DFT results

Q: What does transition-state theory on HSE06-D3(BJ)//r²SCAN+rVV10 give for the reaction O-H* + Ru(PhEt)(Et-chd) → O-Ru(PhEt)(Et-chd·H)* (Ru(PhEt)(Et-chd) = (1-ethyl-1,4-cyclohexadiene)(ethylbenzene)ruthenium) at a full inhibitor layer of bis(dimethylamino)dimethylsilane (bound by SiMe2(NMe2)2 + H* → SiC4H12N* + C2H7N; 0.7 per nm²) on methylated a-SiO2 representing SiOCH, with surface densities of 2.8 nm⁻² for Si-CH3 and 1.4 nm⁻² for OH (lateral cell area 1.45 nm², under 10 Pa of gas) (remark: not checked against measurements; one patch of a glass that a learned potential made; the slab may have a lower form; with estimated vibrations)?
A: The Arrhenius activation energy at 250 °C, relative to the adsorbed state is 1.94 eV, the log10 of the forward rate constant from the adsorbed state (s⁻¹) at 250 °C is -6.0, the log10 k_r (reverse reaction, k_r in s⁻¹) at 250 °C is 2.8 and the lg(r_f / s⁻¹) per site, reverse reaction excluded, T = 250 °C is -14.4.